Calculated properties

Task: estimate the r²SCAN+rVV10 result for a surface O atom (bonded to 3 Mg, and to Mo of the adsorbate; level with the adsorbate-free surface's top heavy atom) beside the adsorbed product of the step O-H* + MoO2Cl2 → O-MoO2Cl* + HCl on hydroxylated MgO(111), with 13.1 bridging OH per nm² (coverage 1.09 per nm²) (remark: the product may have lower forms).
Answer: distance from O to its nearest bonded Mg neighbour 2.04 Å, d_max(O–Mg) 2.12 Å and distance from surface O to the bonded Mo atom of the adsorbate 1.85 Å